{"compound": "wurtzite aluminum nitride", "system": "point defect Ti_Al, charge 0, spin 1/2, about Cs symmetry, nucleus: N with 3 Al at 1.87 to 1.88 Å and 1 Ti at 2.06 Å, 2.06 Å from the atom with the most spin", "method": "hybrid DFT (HSE06)", "isotropic ¹⁴N hyperfine coupling a [MHz]": -3.06, "axial ¹⁴N hyperfine coupling b (A∥ = a + 2b) [MHz]": 1.17, "quadrupole coupling eQVzz/h of ¹⁴N [MHz]": 0.38, "field-gradient asymmetry η": 0.44, "net spin on the atom (in its Voronoi cell) [electrons]": 0.026, "net s spin on the atom (in its PAW sphere) [electrons]": -0.001}
{"compound": "wurtzite gallium nitride", "space_group": "P63mc, #186", "system": "Mg_Ga-Al_Ga complex, charge 0, spin 1/2, about C1 symmetry, nucleus: N with 3 Ga at 1.90 to 1.91 Å and 1 Mg at 2.05 Å, with the most spin", "method": "PBEsol on HSE06 geometries", "remark": "may not be the lowest state of this charge; not fully relaxed; the cell is far too small for this state; not a gapped ground state in this method", "isotropic ¹⁴N hyperfine coupling a [MHz]": 0.83, "axial ¹⁴N hyperfine coupling b (A∥ = a + 2b) [MHz]": 1.72, "quadrupole coupling eQVzz/h of ¹⁴N [MHz]": -1.61, "net spin on the atom (in its Voronoi cell) [electrons]": 0.040}
{"compound": "c-BN", "system": "zinc-on-boron substitution, charge +1, spin 1, about C3v symmetry, nucleus: N with 4 B at 1.55 to 1.57 Å, 2.38 Å from the atom with the most spin, mean of 3 alike", "method": "PBEsol on HSE06 geometries", "isotropic ¹⁴N hyperfine coupling a [MHz]": 0.85, "axial ¹⁴N hyperfine coupling b (A∥ = a + 2b) [MHz]": 0.95, "quadrupole coupling eQVzz/h of ¹⁴N [MHz]": 0.27, "net spin on the atom (in its Voronoi cell) [electrons]": 0.033}